Relaxed structures from a DFT study of Al substituting for Si at the (103)[010] symmetric tilt grain boundary in C11b MoSi2

They can include metastable forms and reference structures, such as a clean host or a free molecule. Learned potentials proposed many of the starting structures, and made any amorphous part.

A periodic cell (AlMo60Si119), relaxed in r2SCAN with the first 15 atoms held:
180
Lattice="8.0044 6.1925 0 -8.0044 6.1925 0 0 0 24.2458" pbc="T T T"
Si -2.401 2.335 0
Si 0.8 2.334 0
Mo -4.002 4.344 0
Mo -0.8 4.344 0
Mo 2.401 4.343 0
Mo 5.603 4.344 0
Si -5.603 6.363 0
Si -2.401 6.364 0
Si 0.8 6.364 0
Si 4.002 6.364 0
Si 7.204 6.364 0
Si -4.002 8.527 0
Si -0.8 8.527 0
Si 2.401 8.527 0
Mo 0.8 10.536 0
Mo -0.759 1.862 2.02
Si -2.38 3.918 2.02
Si 0.821 3.918 2.02
Si 4.023 3.918 2.02
Si -7.181 5.997 2.019
Si -3.98 5.997 2.019
Si -0.778 5.997 2.019
Si 2.423 5.997 2.019
Si 5.625 5.997 2.019
Mo -5.562 8.055 2.02
Mo -2.36 8.054 2.019
Mo 0.842 8.055 2.02
Mo 4.043 8.055 2.02
Si -0.779 10.111 2.02
Si 2.422 10.11 2.02
Si 0.823 1.44 4.03
Mo -5.58 5.582 4.037
Mo -2.378 5.582 4.037
Mo 0.823 5.582 4.037
Mo 4.025 5.582 4.037
Si -3.98 7.631 4.03
Si -0.778 7.632 4.029
Si 2.424 7.632 4.03
Si 5.626 7.632 4.03
Mo -0.777 11.775 4.037
Si -3.978 3.525 4.054
Si -0.777 3.525 4.054
Si 2.425 3.524 4.054
Si -2.378 9.717 4.054
Si 0.825 9.717 4.054
Si -3.978 5.155 6.047
Si -0.777 5.156 6.049
Si 2.424 5.155 6.047
Si 5.626 5.155 6.046
Si 0.824 11.347 6.047
Si -0.776 1.045 6.077
Mo -2.378 3.102 6.059
Mo 0.822 3.102 6.059
Si -5.58 7.237 6.077
Si -2.378 7.239 6.076
Si 0.824 7.239 6.075
Si 4.027 7.237 6.077
Mo -3.982 9.292 6.056
Mo -0.778 9.291 6.055
Mo 2.425 9.292 6.057
Si -0.779 2.674 8.07
Si 2.423 2.675 8.069
Si -5.582 4.76 8.092
Si -2.381 4.76 8.096
Si 0.823 4.761 8.096
Si 4.025 4.759 8.091
Mo -7.183 6.813 8.081
Mo -3.981 6.808 8.078
Mo -0.779 6.816 8.085
Mo 2.423 6.811 8.078
Mo 5.627 6.815 8.079
Si -2.379 8.868 8.069
Si 0.82 8.868 8.069
Si 4.024 8.868 8.069
Si -0.78 10.952 8.088
Si -2.38 2.281 10.102
Si 0.818 2.28 10.102
Mo -3.965 4.337 10.104
Mo -0.765 4.337 10.1
Mo 2.433 4.336 10.104
Mo 5.603 4.345 10.059
Si -5.578 6.396 10.104
Si -2.381 6.397 10.104
Si 0.817 6.398 10.104
Si 4.014 6.397 10.101
Si 7.221 6.374 10.122
Si -3.981 8.473 10.098
Si -0.785 8.493 10.124
Si 2.417 8.474 10.101
Mo 0.857 10.539 10.072
Mo -0.8 1.865 12.123
Mo 2.403 1.861 12.123
Si -2.405 3.869 12.124
Si 0.805 3.869 12.122
Si 4.035 3.86 12.119
Si -7.183 6.05 12.126
Si -3.997 6.03 12.123
Si -0.8 6.026 12.123
Si 2.398 6.03 12.122
Si 5.584 6.05 12.119
Mo -2.415 8.025 12.123
Mo 0.816 8.025 12.123
Mo 4.002 8.054 12.123
Al -0.8 10.139 12.123
Si 2.37 10.053 12.127
Si -2.417 2.28 14.143
Si 0.781 2.281 14.143
Mo -4.032 4.337 14.142
Mo -0.834 4.337 14.146
Mo 2.366 4.337 14.141
Si -5.614 6.397 14.145
Si -2.416 6.398 14.142
Si 0.781 6.397 14.142
Si 3.978 6.397 14.142
Si 7.189 6.374 14.124
Si -4.016 8.475 14.144
Si -0.814 8.493 14.122
Si 2.382 8.473 14.147
Mo 5.549 4.346 14.174
Mo 0.803 10.537 14.187
Si 0.782 4.76 16.15
Mo 0.778 0.623 16.167
Si -0.821 2.674 16.176
Si 2.38 2.676 16.176
Si -5.624 4.759 16.155
Si -2.422 4.761 16.15
Si 3.983 4.76 16.153
Mo -4.022 6.811 16.168
Mo -0.821 6.816 16.161
Mo 2.381 6.808 16.168
Mo 5.583 6.813 16.165
Si -2.42 8.868 16.176
Si 0.779 8.868 16.177
Si 3.982 8.868 16.177
Si -0.82 10.952 16.158
Si -0.823 1.045 18.169
Mo -2.422 3.102 18.187
Mo 0.778 3.102 18.187
Mo 3.979 3.1 18.189
Si -4.024 5.155 18.199
Si -0.823 5.156 18.197
Si 2.378 5.155 18.199
Si 5.58 5.155 18.199
Si -5.627 7.237 18.169
Si -2.424 7.239 18.17
Si 0.778 7.239 18.17
Si 3.98 7.237 18.169
Mo -0.823 9.291 18.191
Mo 2.382 9.293 18.19
Si 0.778 11.347 18.199
Si 0.778 1.44 20.216
Si -4.025 3.525 20.192
Si -0.824 3.525 20.192
Si 2.378 3.525 20.192
Mo -5.626 5.582 20.209
Mo -2.424 5.582 20.209
Mo 0.777 5.582 20.209
Mo 3.979 5.582 20.209
Mo 7.181 5.582 20.209
Si -4.025 7.632 20.216
Si -0.822 7.632 20.217
Si 2.379 7.632 20.216
Si 5.581 7.632 20.216
Si -2.425 9.717 20.192
Si 0.777 9.717 20.192
Mo -0.842 1.862 22.225
Mo 2.359 1.862 22.226
Si -2.422 3.918 22.226
Si 0.779 3.918 22.226
Si 3.981 3.918 22.226
Si -7.226 5.997 22.227
Si -4.024 5.997 22.227
Si -0.822 5.997 22.227
Si 2.379 5.997 22.227
Si 5.581 5.997 22.227
Mo -2.443 8.055 22.226
Mo 0.759 8.054 22.226
Mo 3.961 8.055 22.226
Si -0.822 10.111 22.226
Si 2.38 10.11 22.226

A periodic cell (AlMo60Si119), relaxed in r2SCAN with the first 15 atoms held:
180
Lattice="8.0044 6.1925 0 -8.0044 6.1925 0 0 0 24.2458" pbc="T T T"
Si -2.401 2.335 0
Si 0.8 2.334 0
Mo -4.002 4.344 0
Mo -0.8 4.344 0
Mo 2.401 4.343 0
Mo 5.603 4.344 0
Si -5.603 6.363 0
Si -2.401 6.364 0
Si 0.8 6.364 0
Si 4.002 6.364 0
Si 7.204 6.364 0
Si -4.002 8.527 0
Si -0.8 8.527 0
Si 2.401 8.527 0
Mo 0.8 10.536 0
Mo -0.754 1.861 2.019
Si -2.377 3.916 2.021
Si 0.825 3.916 2.021
Si 4.027 3.916 2.021
Si -7.178 5.996 2.02
Si -3.976 5.996 2.019
Si -0.774 5.995 2.02
Si 2.427 5.995 2.02
Si 5.629 5.996 2.02
Mo -5.556 8.053 2.018
Mo -2.354 8.053 2.019
Mo 0.848 8.053 2.018
Mo 4.05 8.053 2.019
Si -0.776 10.109 2.021
Si 2.425 10.108 2.021
Si 0.827 1.438 4.03
Mo -5.577 5.58 4.034
Mo -2.374 5.578 4.033
Mo 0.83 5.579 4.034
Mo 4.03 5.581 4.036
Si -3.976 7.63 4.03
Si -0.773 7.629 4.03
Si 2.428 7.63 4.03
Si 5.63 7.631 4.032
Mo -0.773 11.774 4.036
Si -3.974 3.523 4.055
Si -0.772 3.523 4.055
Si 2.431 3.522 4.055
Si -2.373 9.715 4.055
Si 0.828 9.714 4.055
Si -3.973 5.152 6.048
Si -0.773 5.151 6.049
Si 2.43 5.152 6.048
Si 5.632 5.151 6.049
Si 0.829 11.345 6.047
Si -0.77 1.042 6.077
Mo -2.374 3.101 6.064
Mo 0.828 3.096 6.056
Si -5.573 7.233 6.076
Si -2.372 7.233 6.072
Si 0.828 7.233 6.077
Si 4.029 7.235 6.078
Mo -3.974 9.293 6.056
Mo -0.774 9.293 6.057
Mo 2.428 9.289 6.055
Si -0.773 2.675 8.069
Si 2.428 2.675 8.069
Si -5.578 4.755 8.09
Si -2.376 4.774 8.114
Si 0.829 4.755 8.091
Si 4.032 4.757 8.092
Mo -7.178 6.808 8.083
Mo -3.997 6.812 8.051
Mo -0.75 6.811 8.052
Mo 2.429 6.805 8.083
Mo 5.63 6.809 8.078
Si -2.373 8.847 8.079
Si 0.829 8.866 8.069
Si 4.028 8.867 8.069
Si -0.776 10.95 8.092
Si -2.378 2.278 10.1
Si 0.829 2.28 10.102
Mo -3.994 4.297 10.098
Mo -0.729 4.303 10.106
Mo 2.453 4.34 10.102
Si -5.553 6.392 10.103
Al -2.38 6.409 10.12
Si 0.799 6.394 10.105
Si 4.024 6.397 10.102
Si 7.231 6.398 10.102
Si -3.974 8.482 10.111
Si -0.78 8.481 10.11
Si 2.423 8.472 10.099
Mo -2.354 10.544 10.102
Mo 0.839 10.533 10.099
Mo -0.802 1.858 12.129
Mo 2.398 1.862 12.131
Si -2.399 3.879 12.11
Si 0.802 3.868 12.128
Si 4.004 3.875 12.125
Si -7.202 6.034 12.117
Si -3.999 6.038 12.129
Si -0.802 6.036 12.134
Si 2.401 6.035 12.119
Si 5.604 6.032 12.123
Mo 4.005 8.05 12.13
Mo 0.805 8.055 12.131
Si -0.8 10.067 12.123
Si 2.403 10.06 12.122
Mo -2.402 8.08 12.16
Si -2.423 2.286 14.141
Si 0.775 2.286 14.143
Mo -4.038 4.345 14.145
Mo 2.353 4.344 14.147
Si -5.626 6.4 14.143
Si 0.776 6.4 14.144
Si 3.979 6.399 14.142
Si 7.179 6.399 14.141
Si -4.029 8.481 14.149
Si -0.819 8.481 14.149
Si 2.382 8.479 14.141
Mo 0.76 10.537 14.144
Mo -0.846 4.344 14.152
Mo 5.557 4.346 14.153
Si -2.424 6.405 14.153
Mo 0.773 0.622 16.166
Si -0.828 2.679 16.178
Si 2.372 2.68 16.18
Si -5.628 4.765 16.153
Si -2.427 4.766 16.155
Si 0.773 4.764 16.154
Si 3.976 4.765 16.155
Mo -4.031 6.816 16.171
Mo -0.825 6.817 16.172
Mo 2.375 6.816 16.167
Mo 5.577 6.816 16.168
Si -2.429 8.873 16.18
Si 0.775 8.873 16.179
Si 3.977 8.872 16.177
Si -0.826 10.958 16.154
Si -0.829 1.048 18.171
Mo -2.428 3.104 18.188
Mo 0.773 3.103 18.188
Mo 3.975 3.104 18.189
Si -4.031 5.158 18.201
Si -0.829 5.158 18.201
Si 2.373 5.158 18.2
Si 5.575 5.158 18.2
Si -5.632 7.241 18.173
Si -2.43 7.242 18.173
Si 0.773 7.241 18.173
Si 3.974 7.241 18.171
Mo -0.826 9.296 18.188
Mo 2.375 9.296 18.187
Si 0.772 11.35 18.2
Si 0.773 1.442 20.217
Si -4.03 3.527 20.193
Si -0.829 3.527 20.193
Si 2.373 3.527 20.193
Mo -5.631 5.584 20.209
Mo -2.429 5.584 20.21
Mo 0.773 5.584 20.209
Mo 3.975 5.585 20.209
Mo 7.177 5.584 20.209
Si -4.03 7.635 20.218
Si -0.827 7.635 20.218
Si 2.375 7.635 20.217
Si 5.576 7.635 20.217
Si -2.43 9.72 20.193
Si 0.773 9.72 20.193
Mo -0.849 1.864 22.226
Mo 2.353 1.864 22.225
Si -2.426 3.92 22.227
Si 0.776 3.919 22.227
Si 3.978 3.919 22.227
Si -7.23 5.999 22.228
Si -4.028 5.999 22.228
Si -0.826 5.999 22.228
Si 2.375 5.999 22.228
Si 5.577 5.999 22.228
Mo -2.449 8.056 22.225
Mo 0.753 8.056 22.225
Mo 3.954 8.056 22.225
Si -0.825 10.112 22.227
Si 2.377 10.112 22.227

A periodic cell (AlMo60Si119), relaxed in r2SCAN with the first 15 atoms held:
180
Lattice="8.0044 6.1925 0 -8.0044 6.1925 0 0 0 24.2458" pbc="T T T"
Si -2.401 2.335 0
Si 0.8 2.334 0
Mo -4.002 4.344 0
Mo -0.8 4.344 0
Mo 2.401 4.343 0
Mo 5.603 4.344 0
Si -5.603 6.363 0
Si -2.401 6.364 0
Si 0.8 6.364 0
Si 4.002 6.364 0
Si 7.204 6.364 0
Si -4.002 8.527 0
Si -0.8 8.527 0
Si 2.401 8.527 0
Mo 0.8 10.536 0
Mo -0.747 1.862 2.02
Si -2.374 3.918 2.02
Si 0.828 3.918 2.02
Si 4.03 3.918 2.02
Si -7.174 5.997 2.019
Si -3.972 5.997 2.019
Si -0.77 5.997 2.019
Si 2.431 5.997 2.018
Si 5.633 5.997 2.019
Mo -5.55 8.054 2.02
Mo -2.348 8.055 2.019
Mo 0.854 8.054 2.019
Mo 4.056 8.055 2.02
Si -0.773 10.11 2.02
Si 2.429 10.11 2.02
Si 0.832 1.44 4.029
Mo -5.571 5.582 4.037
Mo -2.369 5.582 4.036
Mo 0.833 5.582 4.037
Mo 4.035 5.582 4.036
Si -3.97 7.632 4.029
Si -0.768 7.632 4.029
Si 2.434 7.632 4.029
Si 5.635 7.632 4.03
Mo -0.768 11.774 4.036
Si -3.968 3.525 4.054
Si -0.767 3.525 4.054
Si 2.435 3.524 4.053
Si -2.368 9.717 4.053
Si 0.834 9.717 4.053
Si -3.968 5.154 6.047
Si -0.766 5.154 6.047
Si 2.436 5.155 6.047
Si 5.637 5.155 6.046
Si 0.835 11.347 6.046
Si -0.765 1.046 6.075
Mo -2.368 3.101 6.057
Mo 0.834 3.1 6.059
Si -5.568 7.237 6.075
Si -2.366 7.237 6.075
Si 0.835 7.237 6.074
Si 4.037 7.238 6.075
Mo -3.971 9.293 6.056
Mo -0.766 9.292 6.055
Mo 2.434 9.292 6.058
Si -0.769 2.677 8.07
Si 2.436 2.676 8.069
Si -5.571 4.76 8.093
Si -2.367 4.761 8.092
Si 0.835 4.76 8.093
Si 4.036 4.757 8.093
Mo -7.171 6.811 8.082
Mo -3.97 6.81 8.078
Mo -0.765 6.81 8.077
Mo 2.436 6.811 8.083
Mo 5.638 6.814 8.074
Si -2.366 8.867 8.065
Si 0.835 8.869 8.068
Si 4.04 8.87 8.07
Si -0.765 10.951 8.09
Si -2.372 2.274 10.121
Si 0.832 2.286 10.101
Mo -3.946 4.345 10.095
Mo -0.745 4.346 10.094
Mo 2.457 4.338 10.105
Si -5.574 6.395 10.107
Si -2.371 6.394 10.102
Si 0.832 6.395 10.107
Si 4.037 6.399 10.099
Si 7.228 6.396 10.104
Si -3.973 8.472 10.101
Si -0.768 8.471 10.1
Si 2.428 8.479 10.099
Mo -2.343 10.507 10.071
Mo 0.858 10.531 10.1
Mo -0.771 1.907 12.123
Si -2.401 3.879 12.123
Si 0.795 3.871 12.123
Si 4.018 3.865 12.127
Si -7.216 6.041 12.122
Si -4.002 6.028 12.123
Si -0.799 6.028 12.123
Si 2.414 6.041 12.124
Al 5.604 6.034 12.123
Mo -2.401 8.04 12.123
Mo -5.596 8.051 12.123
Mo 0.794 8.051 12.123
Mo 3.974 8.099 12.123
Si -0.815 10.057 12.119
Si 2.408 10.063 12.123
Si -2.429 2.275 14.125
Si 0.775 2.286 14.146
Mo 2.346 4.339 14.146
Si -5.634 6.395 14.139
Si -2.431 6.394 14.144
Si 0.772 6.395 14.139
Si 3.979 6.396 14.142
Si 7.17 6.399 14.147
Si -4.034 8.471 14.146
Si -0.828 8.472 14.145
Si 2.37 8.479 14.145
Mo 0.746 10.53 14.141
Mo -4.056 4.346 14.152
Mo -0.855 4.345 14.15
Mo 5.546 4.314 14.175
Mo 0.766 0.618 16.163
Si -0.837 2.677 16.176
Si 2.368 2.676 16.178
Si -5.637 4.76 16.152
Si -2.434 4.761 16.153
Si 0.769 4.76 16.153
Si 3.968 4.759 16.156
Mo -4.037 6.81 16.169
Mo -0.832 6.81 16.168
Mo 2.369 6.812 16.164
Mo 5.569 6.814 16.172
Si -2.436 8.867 16.181
Si 0.767 8.869 16.177
Si 3.972 8.869 16.175
Si -0.833 10.95 16.153
Si -0.835 1.046 18.171
Mo -2.434 3.101 18.189
Mo 0.768 3.099 18.188
Mo 3.968 3.1 18.191
Si -4.037 5.155 18.199
Si -0.835 5.155 18.199
Si 2.367 5.155 18.2
Si 5.569 5.155 18.2
Si -5.637 7.237 18.171
Si -2.436 7.237 18.171
Si 0.767 7.237 18.171
Si 3.968 7.239 18.171
Mo -0.832 9.293 18.19
Mo 2.368 9.292 18.187
Si 0.766 11.348 18.199
Si 0.768 1.44 20.217
Si -4.035 3.525 20.192
Si -0.834 3.525 20.192
Si 2.368 3.524 20.193
Mo -5.636 5.582 20.209
Mo -2.434 5.582 20.21
Mo 0.768 5.582 20.209
Mo 3.969 5.582 20.21
Mo 7.172 5.582 20.21
Si -4.034 7.632 20.217
Si -0.832 7.632 20.217
Si 2.369 7.632 20.216
Si 5.571 7.632 20.216
Si -2.434 9.717 20.192
Si 0.767 9.717 20.192
Mo -0.855 1.862 22.226
Mo 2.347 1.862 22.226
Si -2.429 3.918 22.226
Si 0.773 3.918 22.226
Si 3.974 3.918 22.226
Si -7.234 5.997 22.227
Si -4.032 5.997 22.227
Si -0.83 5.997 22.227
Si 2.372 5.997 22.227
Si 5.573 5.997 22.227
Mo -2.455 8.055 22.226
Mo 0.747 8.055 22.226
Mo 3.948 8.055 22.226
Si -0.828 10.11 22.226
Si 2.373 10.11 22.226

A periodic cell (AlMo60Si119), relaxed in r2SCAN with the first 15 atoms held:
180
Lattice="8.0044 6.1925 0 -8.0044 6.1925 0 0 0 24.2458" pbc="T T T"
Si -2.401 2.335 0
Si 0.8 2.334 0
Mo -4.002 4.344 0
Mo -0.8 4.344 0
Mo 2.401 4.343 0
Mo 5.603 4.344 0
Si -5.603 6.363 0
Si -2.401 6.364 0
Si 0.8 6.364 0
Si 4.002 6.364 0
Si 7.204 6.364 0
Si -4.002 8.527 0
Si -0.8 8.527 0
Si 2.401 8.527 0
Mo 0.8 10.536 0
Mo -0.756 1.862 2.019
Si -2.378 3.917 2.02
Si 0.823 3.917 2.021
Si 4.025 3.917 2.021
Si -7.18 5.997 2.019
Si -3.978 5.997 2.019
Si -0.775 5.996 2.019
Si 2.426 5.997 2.019
Si 5.627 5.997 2.019
Mo -5.559 8.054 2.018
Mo -2.356 8.054 2.018
Mo 0.845 8.054 2.019
Mo 4.047 8.054 2.019
Si -0.778 10.11 2.021
Si 2.424 10.11 2.021
Si 0.825 1.439 4.029
Mo -5.578 5.581 4.033
Mo -2.374 5.581 4.033
Mo 0.827 5.581 4.037
Mo 4.028 5.583 4.035
Si -3.977 7.632 4.029
Si -0.775 7.632 4.029
Si 2.427 7.632 4.03
Si 5.628 7.632 4.03
Mo -0.775 11.774 4.037
Si -3.976 3.524 4.054
Si -0.773 3.524 4.054
Si 2.429 3.525 4.054
Si -2.375 9.718 4.054
Si 0.827 9.717 4.054
Si -3.976 5.153 6.044
Si -0.774 5.155 6.047
Si 0.827 11.347 6.047
Si -0.776 1.044 6.076
Mo -2.375 3.099 6.056
Mo 0.827 3.1 6.059
Si 2.431 5.155 6.051
Si 5.626 5.155 6.051
Si -5.577 7.236 6.072
Si -2.374 7.236 6.072
Si 0.829 7.237 6.076
Si 4.029 7.237 6.077
Mo -3.977 9.295 6.053
Mo -0.776 9.293 6.059
Mo 2.426 9.292 6.056
Si -0.774 2.676 8.072
Si 2.427 2.673 8.066
Si 4.027 4.749 8.114
Si -5.579 4.759 8.091
Si -2.375 4.758 8.091
Si 0.825 4.764 8.092
Mo -7.185 6.811 8.078
Mo -3.977 6.792 8.054
Mo -0.769 6.813 8.077
Mo 2.43 6.816 8.079
Mo 5.625 6.814 8.08
Si -2.377 8.865 8.066
Si 0.825 8.868 8.072
Si 4.028 8.871 8.069
Si -0.776 10.956 8.093
Si -2.378 2.285 10.103
Si 0.842 2.289 10.105
Mo -3.96 4.335 10.104
Mo -0.771 4.34 10.095
Mo 2.404 4.384 10.117
Si -5.581 6.397 10.1
Si -2.38 6.398 10.1
Si 0.823 6.403 10.104
Si 4.024 6.406 10.108
Si 7.227 6.404 10.106
Al -3.982 8.469 10.087
Si -0.799 8.481 10.107
Si 2.423 8.478 10.104
Mo 0.852 10.534 10.098
Mo -2.329 10.574 10.117
Mo -0.801 1.865 12.124
Si -2.402 3.873 12.122
Si 0.799 3.874 12.125
Si 4.004 3.851 12.115
Si -7.204 6.033 12.123
Si -0.799 6.034 12.121
Si 2.402 6.036 12.129
Si 5.604 6.036 12.129
Si -4.001 6.053 12.114
Mo 0.802 8.058 12.124
Mo 4.003 8.058 12.128
Si -0.796 10.066 12.129
Si 2.405 10.066 12.123
Mo 2.379 1.859 12.16
Mo -2.378 8.052 12.161
Si -2.421 2.286 14.142
Si 0.784 2.28 14.145
Mo -4.043 4.341 14.148
Mo -0.835 4.341 14.141
Si -5.624 6.395 14.145
Si -2.424 6.395 14.145
Si 0.783 6.397 14.141
Si 3.981 6.395 14.141
Si 7.179 6.397 14.142
Si -0.823 8.473 14.147
Si 2.379 8.479 14.143
Mo 0.756 10.533 14.146
Mo 2.37 4.341 14.156
Mo 5.559 4.341 14.157
Si -4.021 8.473 14.15
Mo 0.773 0.619 16.169
Si -0.825 2.677 16.178
Si 2.377 2.676 16.18
Si -5.627 4.763 16.155
Si -2.425 4.763 16.154
Si 0.779 4.762 16.153
Si 3.978 4.761 16.155
Mo -4.027 6.81 16.172
Mo -0.823 6.811 16.168
Mo 2.376 6.815 16.167
Mo 5.578 6.815 16.167
Si -2.427 8.869 16.181
Si 0.775 8.87 16.179
Si 3.977 8.87 16.177
Si -0.826 10.954 16.154
Si -0.827 1.046 18.172
Mo -2.426 3.101 18.187
Mo 0.775 3.101 18.188
Mo 3.977 3.102 18.19
Si -4.029 5.156 18.201
Si -0.826 5.156 18.2
Si 2.375 5.156 18.2
Si 5.576 5.156 18.2
Si -5.63 7.238 18.172
Si -2.427 7.238 18.172
Si 0.774 7.238 18.172
Si 3.976 7.24 18.171
Mo -0.825 9.293 18.189
Mo 2.376 9.294 18.188
Si 0.773 11.348 18.2
Si 0.775 1.44 20.217
Si -4.029 3.526 20.193
Si -0.827 3.526 20.193
Si 2.375 3.525 20.193
Mo -5.629 5.582 20.21
Mo -2.427 5.582 20.21
Mo 0.775 5.583 20.209
Mo 3.976 5.583 20.209
Mo 7.178 5.583 20.209
Si -4.027 7.633 20.218
Si -0.826 7.633 20.217
Si 2.376 7.633 20.217
Si 5.578 7.633 20.217
Si -2.428 9.718 20.193
Si 0.774 9.718 20.193
Mo -0.846 1.863 22.225
Mo 2.356 1.863 22.226
Si -2.424 3.918 22.227
Si 0.778 3.918 22.227
Si 3.979 3.919 22.227
Si -7.228 5.998 22.228
Si -4.026 5.998 22.228
Si -0.825 5.998 22.228
Si 2.377 5.998 22.228
Si 5.579 5.998 22.228
Mo -2.447 8.055 22.226
Mo 0.755 8.055 22.226
Mo 3.957 8.055 22.226
Si -0.823 10.111 22.227
Si 2.378 10.111 22.227

A slab (AlMo60Si119), relaxed in r2SCAN with the first 15 atoms held:
180
Lattice="8.0044 6.1925 0 -8.0044 6.1925 0 0 0 35.27" pbc="T T F"
Si -2.403 2.334 18.648
Si 0.799 2.334 18.648
Mo -4.004 4.343 18.646
Mo -0.802 4.343 18.646
Mo 2.4 4.343 18.646
Mo 5.601 4.343 18.646
Si -5.604 6.364 18.648
Si -2.403 6.364 18.648
Si 0.799 6.364 18.648
Si 4 6.364 18.648
Si 7.202 6.364 18.648
Si -4.004 8.526 18.648
Si -0.802 8.526 18.648
Si 2.4 8.526 18.648
Mo 0.799 10.535 18.646
Al -0.799 10.14 6.37
Si -2.404 3.873 6.513
Si 0.804 3.877 6.513
Si 4.035 3.851 6.492
Si 2.367 10.045 6.491
Mo -0.795 1.828 6.605
Si -7.163 6.092 6.594
Si -4.025 6.055 6.574
Si -0.798 6.06 6.575
Si 2.429 6.052 6.571
Si 5.573 6.093 6.595
Mo -5.598 8.031 6.618
Mo -2.426 8 6.59
Mo 0.832 8.001 6.588
Mo 4.004 8.029 6.618
Si -2.393 2.269 8.517
Si 0.796 2.269 8.517
Mo -4.001 4.354 8.525
Mo -0.8 4.352 8.529
Mo 2.401 4.353 8.527
Si -2.399 6.416 8.536
Si 0.801 6.416 8.536
Si 7.206 6.389 8.531
Si -3.995 8.468 8.521
Si -0.799 8.484 8.468
Si 2.398 8.467 8.519
Mo 5.587 4.362 8.555
Si -5.594 6.418 8.554
Si 3.996 6.417 8.553
Mo 0.818 10.554 8.556
Si -5.609 4.765 10.538
Si -2.403 4.768 10.539
Si 0.803 4.768 10.54
Si 4.01 4.766 10.539
Si -0.8 10.959 10.541
Mo 0.8 0.636 10.585
Si -0.8 2.688 10.565
Si 2.403 2.691 10.566
Mo -4.001 6.822 10.583
Mo -0.8 6.825 10.574
Mo 2.401 6.822 10.583
Mo 5.605 6.829 10.585
Si -2.395 8.88 10.558
Si 0.795 8.88 10.557
Si 4.002 8.883 10.565
Si -0.8 1.048 12.571
Mo -2.401 3.106 12.588
Mo 0.801 3.106 12.589
Mo 4.002 3.104 12.589
Si -4.002 5.161 12.593
Si -0.8 5.162 12.59
Si 2.402 5.161 12.593
Si 5.604 5.161 12.593
Si -5.602 7.24 12.569
Si -2.399 7.242 12.568
Si 0.799 7.242 12.568
Si 4.003 7.24 12.569
Mo -0.8 9.296 12.59
Mo 2.402 9.296 12.589
Si 0.801 11.353 12.593
Si 0.801 1.443 14.616
Si -4.003 3.527 14.589
Si -0.8 3.528 14.589
Si 2.403 3.527 14.589
Mo -5.603 5.584 14.614
Mo -2.401 5.584 14.612
Mo 0.801 5.584 14.612
Mo 4.003 5.584 14.613
Mo 7.204 5.584 14.614
Si -4.002 7.635 14.615
Si -0.8 7.635 14.615
Si 2.401 7.635 14.615
Si 5.603 7.635 14.616
Si -2.4 9.719 14.589
Si 0.801 9.719 14.589
Mo -0.799 1.863 16.63
Mo 2.403 1.863 16.63
Si -2.401 3.919 16.625
Si 0.801 3.919 16.625
Si 4.003 3.919 16.625
Si -7.203 5.997 16.627
Si -4.002 5.997 16.627
Si -0.8 5.997 16.627
Si 2.401 5.997 16.627
Si 5.603 5.997 16.627
Mo -2.4 8.055 16.63
Mo 0.802 8.055 16.63
Mo 4.004 8.056 16.63
Si -0.8 10.111 16.626
Si 2.401 10.111 16.626
Mo -0.806 1.863 20.662
Mo 2.396 1.863 20.661
Si -2.405 3.92 20.668
Si 0.797 3.92 20.668
Si 3.999 3.92 20.668
Si -7.207 5.998 20.668
Si -4.006 5.998 20.668
Si -0.804 5.998 20.668
Si 2.398 5.998 20.669
Si 5.6 5.998 20.668
Mo -2.407 8.055 20.662
Mo 0.795 8.055 20.662
Mo 3.997 8.055 20.662
Si -0.804 10.113 20.668
Si 2.398 10.113 20.669
Si 0.797 1.443 22.682
Si -4.006 3.525 22.705
Si -0.804 3.525 22.705
Si 2.398 3.525 22.705
Mo -5.607 5.585 22.684
Mo -2.405 5.585 22.684
Mo 0.797 5.585 22.684
Mo 3.999 5.585 22.684
Mo 7.2 5.585 22.684
Si -4.006 7.635 22.682
Si -0.804 7.635 22.682
Si 2.398 7.635 22.682
Si 5.599 7.635 22.682
Si -2.405 9.718 22.705
Si 0.797 9.718 22.705
Si -0.804 1.055 24.732
Mo -2.405 3.111 24.691
Mo 0.797 3.111 24.691
Mo 3.999 3.111 24.691
Si -4.006 5.169 24.706
Si -0.804 5.169 24.706
Si 2.398 5.169 24.706
Si 5.6 5.169 24.706
Si -5.607 7.248 24.732
Si -2.405 7.248 24.732
Si 0.797 7.248 24.732
Si 3.999 7.248 24.732
Mo -0.804 9.303 24.691
Mo 2.398 9.303 24.691
Si 0.797 11.362 24.706
Mo 0.796 0.643 26.742
Si -0.803 2.7 26.732
Si 2.398 2.7 26.732
Mo -4.007 6.835 26.742
Mo -0.805 6.835 26.742
Mo 2.397 6.835 26.742
Mo 5.599 6.835 26.742
Si -2.404 8.893 26.732
Si 0.798 8.893 26.732
Si 3.999 8.893 26.732
Si -5.605 4.75 26.758
Si -2.403 4.75 26.758
Si 0.798 4.75 26.758
Si 4 4.75 26.759
Si -0.803 10.943 26.758
Si -2.405 2.355 28.694
Si 0.797 2.355 28.694
Mo -4.002 4.315 28.659
Mo -0.8 4.315 28.659
Mo 2.402 4.315 28.659
Si -4.005 8.548 28.694
Si -0.804 8.548 28.694
Si 2.398 8.548 28.694
Mo -2.401 10.507 28.659
Mo 0.801 10.507 28.659
Si -5.606 6.347 28.776
Si -2.404 6.347 28.776
Si 0.798 6.347 28.776
Si 3.999 6.347 28.776
Si 7.202 6.347 28.776
